PdVSe4 (C2/m, #12) | r2SCAN+rVV10 | states at the Fermi level: 0.36 per eV per atom